isolated Ag adatom at the A-type step (square microfacet) of Rh(111)
functional: transition-state theory on r²SCAN+rVV10 with PBEsol's prefactor
remark: this method missed its lab check on barriers; the slab's magnetism may be an artefact; only a scale, as the barrier is under 3 kT
single-path rate of terrace migration by hopping at 100 °C: 8.4e+10 s⁻¹
single-path rate of terrace migration by hopping at 250 °C: 1.8e+11 s⁻¹
single-path rate of terrace migration by hopping at 400 °C: 2.9e+11 s⁻¹

wurtzite AlN in P63mc, Hf on Al's site next to Sc on Al's site, charge -1, spin 1, about Cs symmetry, nucleus: Al with 4 N at 1.87 to 1.92 Å, 4.63 Å from the atom with the most spin
functional: HSE06
remark: the sign means little, as η is near 1
quadrupole coupling constant CQ(²⁷Al): -1.64 MHz
asymmetry parameter η: 0.97

α-aluminium oxide, point defect Fe_i, net spin 1 μB at charge +3 and 0 μB at charge +2
functional: HSE06
remark: the spin is unsure
(2+/3+) charge transition level above the VBM: 1.95 eV
(2+/3+) charge transition level below the CBM: 6.17 eV

α-cristobalite SiO2(101) surface with 4.9 single silanol groups per nm², band of the antisymmetric C-H stretch of CH3 bonded to Si (6 modes per cell) at the reacting site before the step O-SiMe3* + WF6 → O-WF5* + SiMe3F (earlier: SiMe3(NMe2) binds at O-H and loses NMe2 as HNMe2), 1.6 nm² cell
functional: r²SCAN+rVV10
remark: such values missed their lab check in r2SCAN+rVV10
mean harmonic wavenumber weighted by IR intensity: 3094 cm⁻¹
Morse-corrected vibrational frequency: 2968 cm⁻¹
ω_harm (D in place of H): 2288 cm⁻¹

MgAl2O4 spinel in Fd-3m, Sn on Mg's site, with the pure elements as reservoirs
functional: r²SCAN with HSE06 band edges
remark: not checked against measurements
ΔHf (EF = E_VBM + Eg/2): 5.19 eV
preferred defect charge q with the electron chemical potential at mid-gap: 2 e

V_O near the HfSiO4/Si(001) interface, 1.2 Å into the amorphous HfSiO4 from interface 2, the lower (001) face of Si against HfSiO4, at a site bonded to 1 Hf + 1 Si, Fermi level at the VBM of Si, against O2 molecules
functional: r2SCAN
remark: one site in one model; not converged with the cell's size; a lower structure may be missing; not checked against measurements
formation energy of the defect with charge q = +2: 6.74 eV

gas-phase OA reaction Rh(hfac)(CO)2 + CH3OH ⟶ RhH(CH3O)(hfac)(CO)2, hfac: hexafluoroacetylacetonate
functional: ωB97M-V//ωB97X-D3(BJ)
ratio of the Eckart tunneling-corrected to the uncorrected rate constant for the highest TS at 100 °C: 3
ratio of the Eckart tunneling-corrected to the uncorrected rate constant for the highest TS at 200 °C: 1.9
ratio of the Eckart tunneling-corrected to the uncorrected rate constant for the highest TS at 300 °C: 1.5
ratio of the Eckart tunneling-corrected to the uncorrected rate constant for the highest TS at 400 °C: 1.4

an O vacancy near the interface of SiO2 on the polar faces of 4H-SiC (model 3), 1.1 Å into the amorphous SiO2 from interface 1, the Si face, (0001), of 4H-SiC against SiO2, at a site bonded to 2 Si
functional: HSE06
remark: one site in one model
net spin polarization N↑ − N↓ in charge state 0: 0.00 Bohr magnetons
shortest Si···Si separation across the vacancy, charge state 0: 2.74 Å

InMe3 adsorbed on Si(100)-(2×1), with one Br on each dimer atom, coverage 0.85 per nm², intact
functional: ωB97M-V//r²SCAN+rVV10
remark: not checked against measurements; at best metastable, as a reacted form is lower in r2SCAN+rVV10
adsorption energy, defined as E(adsorbate/surface) − E(surface) − E(free adsorbate): -0.51 eV

F-terminated m-HfO2(-111) (18.3 F nm⁻²), surface Hf atom (bonded to 7 O and F; 5.5 Å below the adsorbate-free surface's top heavy atom) beside intact adsorbed HfI4, coverage 0.76 per nm²
functional: PBEsol ΔSCF on r²SCAN+rVV10 geometries
remark: its lab check passed, but had no case like this; the surface is metastable, as it has a lower form; at best metastable, as a reacted form is lower; a bond of the surface opens; less sure for a transition metal in a compound
ΔBE(Hf 4f7/2) vs. the substrate peak: -0.07 eV

reaction Ti(N(CH3)2)3Cp(g) + 2 H2(g) + 2 SiH4(g) → TiSi2(s) + 3 HCN(g) + 8 CH4(g)
functional: RPBE//rev-vdW-DF2
remark: this method missed its lab check, putting depositions too far uphill
electronic contribution to the reaction energy: -3.79 eV
reaction free energy at 200 °C with each gas at 1 bar: -7.80 eV
reaction free energy at 300 °C with each gas at 1 bar: -8.69 eV
reaction free energy at 400 °C with each gas at 1 bar: -9.56 eV

SiH3N(CH3)2 on the Si-terminated tetragonal WSi2(112) surface at an initial Cl coverage of 8.0 atoms/nm², 1.24 nm² cell
functional: rev-vdW-DF2
remark: the surface itself rearranges; the layer has a lower arrangement that the search missed; may include a further rebuilding of the surface
adsorbate C–N bond length: 1.45 Å
adsorbate N–Si bond length: 1.74 Å
d_max(Si-H) within the adsorbate: 1.50 Å